When Ta on In's site in wurtzite InN (P63mc) (charge +2, no free-carrier scattering, averaged over directions) is calculated with PBEsol (partly with r²SCAN force constants) + T-matrix and Boltzmann transport (remark: the same calculation in r2SCAN missed its lab check on dopants that give free carriers; the defect's scattering is probably a little low; from a small supercell, whose images affect the defect strongly; the host's gap nearly or wholly closes in this functional), the lattice thermal conductivity at 300 K (1e17 defects/cm³) is 112 W/(m K), the lattice thermal conductivity at 300 K (1e18 defects/cm³) is 111 W/(m K), the lattice thermal conductivity at 300 K (1e19 defects/cm³) is 103 W/(m K), the lattice thermal conductivity at 300 K (1e20 defects/cm³) is 67.3 W/(m K) and the lattice thermal conductivity at 300 K (1e21 defects/cm³) is 26.0 W/(m K).
When a surface Co atom (bonded to 9 Co, and to Al of the adsorbate; 0.1 Å above the adsorbate-free surface's top heavy atom; one of 2 alike) beside intact adsorbed AlEt3 on clean (0001) surface of cobalt (areal coverage of 1.19 per square nanometer) is calculated with r²SCAN+rVV10 (remark: partly dissociated, with a bond stretched by over 18%; at best metastable, as a reacted form is lower), the shortest bond length Co-Co is 2.45 Å, the longest bond length Co-Co is 2.54 Å and the bond length Co-Al (to the adsorbate) is 2.50 Å.
When Os diffusing by the vacancy mechanism in RuTi (Pm$\bar{3}$m, No. 221) (on the Ru sublattice, in a pair with one Ru vacancy) is calculated with RPBE on r²SCAN geometries (remark: not checked against measurements; activation energies built on it missed their lab check), the migration barrier (in all three dimensions) is 4.78 eV and the top of the highest hop in which the guest moves (above the lowest guest-vacancy pair) is 4.78 eV.
We ran r²SCAN ΔSCF on HSE06 geometries on an Al atom (bonded to 5 O at 1.78 to 1.98 Å; 6.4 Å from the defect's centre; 2.1 Å into the amorphous Al2O3 from the interface) at interstitial H (charge -1; 2.3 Å into the amorphous HfO2 from the interface) in a stack of amorphous Al$_{2}$O$_{3}$ with an amorphous HfO$_{2}$ overlayer (remark: atoms' shifts narrowly missed their lab check; one small model of the interface; the frozen core made Al's shifts 12% off in test molecules) and found that its core-level Al 2p binding-energy shift (relative to the mean line inside the amorphous Al2O3 without the defect) is 0.00 eV.
We ran HSE06 on r²SCAN geometries on a Ga atom (bonded to 4 O; 2.44 Å from the defect) at an O vacancy with one H 3.0 Å away (charge -1; as H on metal; the missing O was bonded to 2 Ga and 2 Zn; the metals nearest to the vacant site are Ga at 1.1 Å, Ga at 1.7 Å, Zn at 2.5 Å, Ga at 3.2 Å and Zn at 3.4 Å) in Ga-Zn-O in the amorphous phase (Ga:Zn at. ratio 2:1) (remark: such values missed their lab check; a learned potential made the glass; metals trap two of the electrons; includes a lasting rearrangement of the glass) and found that its quadrupole coupling C_Q of ⁷¹Ga is 22.0 MHz.
We ran PBEsol on r²SCAN geometries on one impact of a neutral 50 eV Ar atom on chlorinated m-HfO$_{2}$($\bar{1}$11) with 2.3 on-top Cl and 6.9 bridge-site Cl per nm² (impact along the surface normal, aimed at 0.1 Å from the centre of the broadest gap between the top-lying atoms, b = 0.14 Å relative to O 0.6 Å below the top and b = 1.89 Å relative to Hf 0.1 Å below the top, slab at 0 K) (remark: not checked against measurements; the slab is thin for this impact; one trajectory, not a mean) and found that its lasting energy change (of the relaxed slab holding the Ar and whatever left it, at rest, over the untouched slab and the free projectile) is 5.92 eV.
We ran optB88-vdW//rev-vdW-DF2 on the reaction N2H4* → 2 NH2* on Ir(211) precovered with 12.8 F per nm² (1.09 nm² cell) (remark: the same calculation in rev-vdW-DF2 missed its lab check on clean surfaces' barriers; the layer rearranges into a higher form than its reference, and a lower one may exist; any barrier to entering the layer is left out) and found that its energy of the transition state relative to the gas-phase reactant is -2.14 eV.
When Ag in place of one Ru atom in the top plane of the Al/Ru-terminated RuAl(110) surface is calculated with RPBE on rescaled rev-vdW-DF2 geometries (remark: the same calculation in rev-vdW-DF2 missed its lab check on pure metals), the substitution energy (Ag taken from solid Ag, Ru returned to solid Ru) is -0.36 eV and the segregation energy (from the like site 4.2 Å deep, negative if this site is favored) is -1.11 eV.
When an O atom (bonded to 2 Ga and 1 Zn; 3.97 Å from the defect) at an O vacancy (charge +2; the missing O was bonded to 2 Ga and 2 Zn; nearest metals Ga at 2.2 Å, Ga at 2.4 Å, Zn at 2.5 Å, Zn at 2.8 Å and Ga at 3.4 Å) in Ga-Zn-O in the amorphous phase (Ga:Zn at. ratio 5:1) is calculated with DFT-r2SCAN (remark: not checked against measurements; a learned potential made the glass; without the cell's charged background, about 0.2 eV higher per unit of positive charge; with the core hole its sign may differ), the initial-state O 1s binding-energy shift (relative to its element's mean in the defect-free film) is 0.42 eV and the initial-state O 1s binding-energy shift (relative to the same atom without the defect) is 0.15 eV.
When the surface reaction Mo(NH$_{3}$)(PF$_{3}$)$_{3}$(ads) → Mo(NH$_{3}$)(PF$_{3}$)$_{2}$(ads) + PF$_{3}$(ads) on Mo/N-terminated β-Mo$_{2}$N(001) is calculated with optB88-vdW//rev-vdW-DF2 (remark: this method puts whole depositions too far uphill), the reaction energy (each species adsorbed separately) is -0.31 eV.
When a (111) superlattice of rock-salt MgO and ZnO (2 and 1 cation planes in turn, stress-free, space group P-3m1) is calculated with DD-PBE0 on r²SCAN+rVV10 geometries (remark: not checked against measurements), the theoretical band gap is 6.00 eV.
When an In atom (with a share of the trapped electrons; neighbours O at 2.17, 2.18, 2.23, 2.25 and 2.27 Å; nearest metal Ga at 2.70 Å; 4.92 Å from the defect) at an O vacancy holding one H (charge -1; as H on metal; the missing O was bonded to 1 In and 2 Ga; nearest metals Ga at 1.8 Å, In at 2.4 Å, Ga at 2.8 Å, In at 3.4 Å and Ga at 3.5 Å) in amorphous In-Ga-Zn oxide (In:Ga:Zn = 3:2:1) is calculated with DFT-r2SCAN (remark: a learned potential made the glass; it may ionize in a larger cell; metals trap two of the electrons, and in HSE06 such forms are almost never as stable as charge +1), the gain of s electrons in the atom's sphere (relative to the same atom without the defect) is 0.09.
When the band of the bend of OH bonded to Si (one mode per cell) at the reacting site before the step O-H* + (O)2MoCl3* → (O)3MoCl2* + HCl (earlier: MoCl5 binds at O-H and loses Cl as HCl, then the grafted group loses Cl as HCl to another O-H) on amorphous SiO$_{2}$ with a surface OH density of 4.1 nm⁻² (computational cell 1.5 nm² in area) is calculated with r²SCAN+rVV10 (remark: not checked against measurements; one small patch, and a learned potential made the glass; noisy force constants), the infrared intensity (per cell, field normal to the surface) is 34 km/mol.
When Ce substituting for B in Al$_{7}$BN$_{8}$ (Cm, No. 8) (alloy with an ordered atomic arrangement) is calculated with DFT-HSE06, the distance from the Ce atom to its nearest neighbour, N (charge +1) is 2.18 Å, the displacement of the Ce atom from the lattice site (charge +1) is 0.16 Å, the distance from the Ce atom to its nearest neighbour, N (charge 0) is 2.28 Å, the displacement of the Ce atom from the lattice site (charge 0) is 0.13 Å, the distance from the Ce atom to its nearest neighbour, N (charge -2) is 2.26 Å and the displacement of the Ce atom from the lattice site (charge -2) is 0.10 Å.
When rutile TiO$_{2}$ with 2 Ti replaced by In and 1 oxygen vacancy in a supercell of 24 formula units (lowest-energy config. found, stress = 0, SG P1, ideal rutile axes, a ≤ b) is calculated with DFT (LDA) (remark: not checked against measurements; the rutile cell can't hold a distortion that may lower it; undoped rutile TiO2 comes out much too soft; includes local shifts around the defects), the mean polar displacement of Ti along a is 0.005 Å, the mean polar displacement of Ti along b is 0.004 Å and the mean polar displacement of Ti along c is 0.005 Å.
When antipolar orthorhombic (Pbca) Hf0.5Zr0.5O2 with La on 6.25% of the cation sites, Gd on 6.25% of the cation sites and compensating vacancies on 3.12% of the O sites (stress-free, one quasi-random Hf14Zr14La2Gd2O62 cell) is calculated with DFT (LDA) (remark: not checked against measurements), the shortest edge of the pseudocubic cell is 5.039 Å, the middle edge of the pseudocubic cell is 5.100 Å and the longest edge of the pseudocubic cell is 5.228 Å.